Computed values

At the r2SCAN+rVV10 level, a Cu2BaKSb2(10-12) slab [P-3m1] shows an electron work function of 3.8 eV.

According to r²SCAN, a Mo4N2H(100) slab [I-4m2] has an electron work function of 3.9 eV.

At the r²SCAN level, a Hf5Ge3B(10-10) slab [P63/mcm] shows an electron work function of 4.5 eV.

According to r²SCAN, the (3-1-24) surface of CaNd6Sc7Te14 [R-3] has an electron work function of 2.9 eV.

At the r²SCAN level, an Os3Ba2Si5(010) slab [Ibam] shows an electron work function of 2.7 eV.

At the r2SCAN+rVV10 level, the (170) surface of In4Bi3 [Cmcm] shows an electron work function of 4.2 eV.

According to r²SCAN, an Ag2CaSi2(112) slab [Pmma] has an electron work function of 4.2 eV.

At the r²SCAN level, an YCa2C6(112) slab [C2/m] shows an electron work function of 2.8 eV.

According to r²SCAN, the (211) surface of Y2NiRh [Fm-3m] (no spin) has an electron work function of 3.1 eV.

At the r²SCAN level, a FeYB2(112) slab [Pnma] shows an electron work function of 3.5 eV.

At the r²SCAN level, the (021) surface of Zr6ReOs2 [Cmcm] shows an electron work function of 3.3 eV.

At the r2SCAN+rVV10 level, an YbCaSi(110) slab [F-43m] shows an electron work function of 2.9 eV.